Calculated properties

A Zn atom (neighbours O at 1.96, 1.96 and 2.04 Å; H at 1.63 Å; nearest metal Zn at 2.96 Å; 1.63 Å from the defect) at interstitial H (charge -1; as H on metal; nearest metals Zn at 1.6 Å, Zn at 1.7 Å, In at 3.2 Å, In at 3.2 Å and Ga at 3.3 Å) in amorphous InGaZnO4 was studied in r²SCAN ΔSCF (remark: not checked against measurements; a learned potential made the glass; usually not the lowest form at this charge; without the cell's charged background, about 0.2 eV higher per unit of positive charge), where its core-level Zn 2p binding-energy shift (relative to its element's mean in the defect-free film) equals -0.17 eV.